Computed values

Task: estimate the r2SCAN+rVV10 result for the band of the O-H stretch of weakly hydrogen-bonded OH bonded to Si (one mode per cell) at the reacting site before the step O-Ru(C5H5)* + H2O → O-Ru(OH)* + CpH (earlier: RuCp2 binds at O-H and loses Cp as CpH) on Q³ α-cristobalite SiO$_{2}$(101) surface (4.9 SiOH nm⁻²) (in-plane cell area of 1.6 nm²) (remark: such values missed their lab check in r2SCAN+rVV10; rough for a hydrogen-bonded group).
Answer: Morse-corrected vibrational frequency 3476 cm^-1

Q: What does HSE06 give for a C dopant on an O site neighboring a Ca dopant on a Hf site in m-HfO$_{2}$ (lowest-energy configuration for each charge state) (remark: the pair may not be bound; the supercell may bias an open shell's anisotropy; its two charges lie on unlike sites or axes; not checked against measurements)?
A: The (-1/-3) charge transition level above the VBM at -1.5% hydrostatic volume change is 3.822 eV, the (-1/-3) charge transition level above the VBM at +1.5% hydrostatic volume change is 3.710 eV, the Fermi level above E$_{V}$ at which the stable charge state changes between -1 and -3, with -2% biaxial strain in the (001) plane is 3.849 eV, the Fermi level above E$_{V}$ at which the stable charge state changes between -1 and -3, with +2% biaxial strain in the (001) plane is 3.712 eV, the ε(-1/-3) − E$_{VBM}$ under [100] uniaxial stress at -1% strain is 3.785 eV and the ε(-1/-3) − E$_{VBM}$ under [100] uniaxial stress at +1% strain is 3.741 eV.